First-principles data

HfSnPt2Se8 (space group P2/m), +2.4% uniaxial strain along [100], other dimensions held by r2SCAN+rVV10 => calculated minimum vertical band gap 0.907 eV
Nb-Mn-Pd compound Nb3Mn2Pd (space group P4/mmm, No. 123) by vdW-DF-C09 => mean atomic volume 14.7 Å3/atom
B2Cl3I3 (space group P-6, No. 174), at 1 gigapascals by rVV10 => calculated VBM–CBM gap 2.35 eV
LaAg2SnGe (lanthanum silver tin germanide) (space group I4mm, No. 107) by LDA => heat of formation -0.48 eV per atom
LaIrSb (space group P63/mmc) by r2SCAN+rVV10 => density of states within about 0.2 eV of the Fermi energy 0.958 states/eV per atom
stannite-type Ag2ZnSnS4, (001) biaxial strain, ε∥ = +1.5%, ε⊥ = 0 by HSE06 (remark: without LO-TO splitting) => top zone-centre optical mode 332 cm⁻¹
MgCo3Mn6O16 (magnesium cobalt manganese oxide) (space group P3m1, No. 156) by r2SCAN0 (remark: not the ground state) => mean atomic volume 10.0 Å3/atom
Ta5Nb3AlGaGe2 (space group P1, No. 1) by r2SCAN => density of states within about 0.4 eV of the Fermi energy 0.594 states/eV per atom, ω_max(Γ) of the simulation cell 413.2 cm⁻¹, E_mix (ref. Ta8AlGaGe2 and Nb8AlGaGe2, both P422) -0.989 meV per atom
TaRuAs (tantalum ruthenium arsenide) (space group F-43m, No. 216) by r2SCAN+rVV10 => heat of formation -0.50 eV per atom
Y2CuZnAs2O2 (space group P-4m2, No. 115), (110) plane strained biaxially by +2.4% by MACE-MPA-0 (machine-learned potential) => mean atomic volume 17.2 Å3/atom
HfZr3Se6Te2 (space group P3m1, No. 156) by rVV10 => density of states within about 0.4 eV of the Fermi energy 0.251 states/eV per atom, G_VRH 20.52 GPa, Young's modulus (Voigt–Reuss–Hill average) 50.98 GPa, elastic constant C11 90.95 GPa, elastic constant C12 20.16 GPa, elastic constant C13 12.70 GPa
CuYTe2 (space group I-42d) by r2SCAN => lowest zone-center optical phonon frequency (negative if imaginary) 41.74 cm⁻¹